crystal  case  functional  remark  result
a free-standing (001) film of 8 cation layers cut from polar orthorhombic (Pca21) ZrO2  polar axis c, 1×2 cell, with 1 × (O²⁻ added on the positive face and O²⁻ taken off on the negative face) per 53 Å² cell  r²SCAN+rVV10  not checked against measurements; rough, as the bare film leaves this phase  reaction energy per pair of charges placed on the surfaces, relative to the clean slab (negative if favourable) 2.820 eV
free-standing (112) slab of tetragonal (P42/nmc) Hf<sub>0.5</sub>Zr<sub>0.5</sub>O<sub>2</sub> with 8 cation layers  indexed on a 3.6 × 3.6 × 5.2 Å cell, Hf and Zr in alternate planes, with 1 × (O replaced by NH) on each face per 37 Å² cell  PBEsol on r²SCAN+rVV10 geometries  not checked against measurements; it may have no barrier to the lower form; rough, as the bare film leaves this phase; only metastable  total-energy change per substitution of NH for O on the bare film, with uptake of NH<sub>3</sub> and release of H<sub>2</sub>O (negative when energetically favoured) 1.148 eV